r2SCAN+rVV10 run on bare (100) face of MgO, surface Mg atom (bonded to 5 O, and to N of the adsorbate; 0.1 Å above the adsorbate-free surface's top heavy atom) beside intact adsorbed NH3, adsorption density 0.71 nm⁻² finished: minimum bond distance r_min(Mg–O) = 2.12 Å, longest Mg-O bond distance = 2.20 Å, length of the Mg-N bond to the adsorbed species = 2.23 Å
r2SCAN+rVV10 run on amorphous SiO2 surface at a coverage of 4.1 OH per nm², Mg atom (bonded to 4 O of the surface) of the adsorbed product of the step O-H* + O-Mg(C5H5)* → (O)2Mg* + CpH (earlier: MgCp2 binds at O-H and loses Cp as CpH), adsorption density 0.69 nm⁻² (remark: one small patch, and a learned potential made the glass; the surface is metastable, as it has a lower form; the product may have lower forms) finished: minimum adsorbate–substrate bond length d(Mg–O) = 1.85 Å, maximum bond length r_max(Mg–O_surf) = 2.36 Å, z coordinate relative to the highest non-hydrogen atom of the slab without adsorbate = -0.6 Å